First-principles data

Task: estimate the MACE-MPA-0 (machine-learned potential) result for Sc3AlN4 (Pmmm) ((100) plane strained biaxially by +1.5%, remaining dimensions unchanged).
Answer: lowest optical phonon at the zone centre (negative if imaginary) -169.0 cm⁻¹

Q: What does AM05 give for Cu3N (Pm-3m) (-1.2% axial strain in the [001] direction)?
A: The lowest optical phonon at the zone centre (negative if imaginary) is 70.52 cm⁻¹.

Task: estimate the SevenNet-l3i5+D3(BJ) (machine-learned potential) result for HfZrSi2N4O2 (P1).
Answer: lowest optical phonon at the zone centre (negative if imaginary) 127.9 cm⁻¹

Task: estimate the PET-OMat-S (machine-learned potential) result for Nb3MoCN3 (Pmm2).
Answer: lowest optical phonon at the zone centre (negative if imaginary) -138.2 cm⁻¹